Computed values

- the reaction CHCHC(CC)CHCHCC* → CCHC(CC)CHCHCC* + H* on Ru(0001): r2SCAN+rVV10//rev-vdW-DF2 (remark: the same calculation in rev-vdW-DF2 missed its lab check) forward barrier E$_a$,fwd, referenced to the adsorbed reactant 0.50 eV
- CH$_2$CH(CH$_2$)O(ads) → CH$_2$CHO(ads) + CH$_2$(ads) on Mo(110): rev-vdW-DF2 (remark: this method missed its lab check) forward barrier E$_a$,fwd, referenced to the adsorbed reactant 0.45 eV